Calculated properties

Crystal	Space group	Theory	Remark	Result
Na2YInBr6	R3	r²SCAN	-	Eg (r2SCAN, no SOC) 3.49 eV
SrMg2ReN4	Pmn21	r²SCAN	-	closest Re–N contact distance 1.85 Å; closest Mg–N contact distance 2.08 Å; closest Sr–N contact distance 2.49 Å
TiO(SO4)·H2O	P212121	r²SCAN	-	magnitude of the S quadrupole coupling constant 4.36 MHz; highest NQR transition frequency for S 2.28 MHz
CsBaErO3	Cmcm	r2SCAN shifted to the HSE06 gap	4f levels left out	absorption threshold for vertical transitions at α = 1 μm⁻¹ 5.04 eV; theoretical optical absorption onset relative to Eg 0.65 eV; absorption threshold for vertical transitions at α = 10 μm⁻¹ 5.70 eV; absorption coefficient at 589 nm from direct transitions 0.00 per μm; photovoltaic efficiency limit of a 0.5 μm film from direct optical transitions 0.0 %
LaCoIn4	Pmma	r²SCAN	-	closest Co–In contact distance 2.55 Å; closest La–Co contact distance 3.06 Å
SrPdSi	P213	r²SCAN	-	spectral position of the reflectivity minimum 720 nm; reflectivity at the dip 47 %
Zr2IrGe2	C2/m	r²SCAN	-	volume-normalised absorption cross-section of a small spherical particle in water over 400–700 nm 12 μm²/μm³; volume-normalised absorption cross-section of a small spherical particle in water over 700–1350 nm 4.7 μm²/μm³
Ti9ZnAl2	P4/mmm	r²SCAN	-	Drude plasma frequency 2.25 eV; Fermi velocity vF (rms) 1.87 ×10⁵ m/s; ρλ 20.0 ×10⁻¹⁶ Ω m²; smallest principal plasma frequency 2.24 eV; maximum Drude plasma frequency 2.27 eV; resistivity–mean free path product along the best axis 19.6 ×10⁻¹⁶ Ω m²